DFT results

## 3C-SiC [F-43m], B on Si's site, 3C polytype, charge 0, spin 1/2, about C3v symmetry, nucleus: C with 4 Si at 1.89 to 1.90 Å, 2.96 Å from the atom with the most spin, mean of 3 alike
DD-PBE0 on HSE06 geometries results
isotropic ¹³C hyperfine coupling a: 12.9 MHz
axial ¹³C hyperfine coupling b (A∥ = a + 2b): 4.98 MHz
net spin on the atom (in its Voronoi cell): 0.045 electrons

## α-Al2O3 [R-3c], C on O's site next to N on O's site, charge +1, spin 1, about C1 symmetry, nucleus: C with 1 N at 1.37 Å and 3 Al at 2.02 to 2.14 Å, part of the defect and with the most spin
HSE results
remark: the ground state is unsure
isotropic ¹³C hyperfine coupling a: 26.3 MHz
axial ¹³C hyperfine coupling b (A∥ = a + 2b): -27.5 MHz
net spin on the atom (in its Voronoi cell): 1.035 electrons
net s spin on the atom (in its PAW sphere): 0.027 electrons
net p spin on the atom (in its PAW sphere): 0.563 electrons

## diamond (C), Cu_C defect, charge -2, spin 1/2, about Cs symmetry, nucleus: C with 4 C at 1.49 to 1.56 Å, 2.6 Å from the atom with the most spin, mean of 3 alike
PBEsol on HSE06 geometries results
isotropic ¹³C hyperfine coupling a: -9.71 MHz
axial ¹³C hyperfine coupling b (A∥ = a + 2b): 0.84 MHz
net spin on the atom (in its Voronoi cell): 0.003 electrons

## c-Si, nearest-neighbor Au_Si–C_Si pair, charge -1, spin 1, about C3v symmetry, nucleus: C with 3 Si at 1.92 Å and 1 Au at 2.26 Å, part of the defect, 2.26 Å from the atom with the most spin
HSE results
isotropic ¹³C hyperfine coupling a: -5.41 MHz
axial ¹³C hyperfine coupling b (A∥ = a + 2b): -1.33 MHz
net spin on the atom (in its Voronoi cell): 0.023 electrons
net s spin on the atom (in its PAW sphere): -0.001 electrons
net p spin on the atom (in its PAW sphere): 0.005 electrons